{"compound": "the reaction TiCpCl3* + Si* → TiCpCl2* + SiCl* on Si-terminated C54-TiSi2(111)", "method": "rev-vdW-DF2", "remark": "the surface itself rearranges; the barrier may be too low, as DFT didn't follow the whole path; DFT didn't follow the whole path; the saddle is mainly another motion than the bond's breaking", "Ti-Cl distance in the transition state (breaking bond) [Å]": 2.64, "Cl-Si distance in the transition state (forming bond) [Å]": 2.26, "magnitude of the transition state's imaginary frequency (rigid slab) [cm-1]": 41, "net Bader charge on the adsorbate in the transition state [e]": -0.91, "zero-point correction to the forward barrier [eV]": -0.01}